With transition-state theory on rev-vdW-DF2//r²SCAN+rVV10 (no better than guessing on published processes), we obtain for the initial uptake of Hf(NO3)4 after the inhibitor acetic acid (100 Pa; a layer with a one-molecule gap in each cell wherever it stays) on clean (110) surface of tungsten in comparison with amorphous SiO2 bearing 4.1 OH per square nanometer (precursor at 10 Pa) (remark: this method missed its lab check on sticking probabilities; first steps on ideal surfaces, not a film's selectivity; one patch of a glass that a learned potential made; the slab has a lower form; this approach missed its lab check on selectivity; uptake on W(110) is rough) a log10(R_W(110)/R_SiO2) for uptake at 150 °C of 2.2.